Simulation summary

r2SCAN+rVV10 gives a (11$\bar{2}$0)-cut slab of B4 (wurtzite, P63mc) AlN with 10 cationic layers and vacuum on both sides (biaxial strain ε = +2%, bare surfaces) (remark: not checked against measurements) a ⟨d$_{M}$–N⟩ for surface μ_3-N of 1.81 angstrom and an average Bader charge of surface N_3c of -2.34 e.